Simulation summary

| Formula | Space group | Method | Result |
|---|---|---|---|
| CoGaSc | Pnma, orthorhombic | DFT (r2SCAN) | total magnetic moment per atom 0.00 Bohr magnetons per atom |
| As2Fe3H2O10 | P-1, triclinic | r²SCAN+U | average volume per atom 11.1 Å³/atom |
| CaO6U2 | Immm, orthorhombic | DFT (r2SCAN) | max. atomic moment 0.87 μB; saturation magnetisation μ_0M_s 0.00 T; E(lowest non-FM order) − E(FM) -2 meV per magnetic atom |
| MnNiO6W | P42nm, tetragonal | r²SCAN+U | formation enthalpy -1.87 eV atom⁻¹ |